First-principles data

Crystal; System; Method; Remark; Result
a Si dangling bond (backed by three O) with added SH near the interface of SiO2 on Si(001); 3.1 Å into the amorphous SiO2 from interface 1; DFT-HSE06; "one site in one model; the site was built around H, so may be tight; a lower structure may be missing; not checked against measurements"; "binding energy with respect to a gas-phase SH radical, positive when bound, with charge q = 0 before and after 4.11 eV; binding energy (positive if bound) relative to a free SH radical (Fermi level at the VBM of Si) 3.86 eV; binding energy (positive if bound) relative to a free SH radical (Fermi level at mid-gap of Si) 4.11 eV; binding energy (positive if bound) relative to a free SH radical (Fermi level at the CBM of Si) 4.11 eV"
oxygen vacancy after SH addition in the near-interface region of an all-amorphous SiO2-on-InGaZnO4 stack (model #2); within non-crystalline InGaZnO4, 0.5 Å from interface no. 1; DFT-HSE06; "one site in one model; includes a wider rearrangement of the stack; a lower structure may be missing; the passivant doesn't stay bonded at the defect; not checked against measurements"; "E_b vs. free SH radical (E_F = E_VBM of a-InGaZnO4, positive if bound) 1.37 eV; energy gained on binding a free SH radical with the Fermi energy at midgap in amorphous InGaZnO4 2.69 eV; SH binding energy E_b (vs. free radical, E_F at the a-InGaZnO4 CBM, positive = bound) 4.00 eV"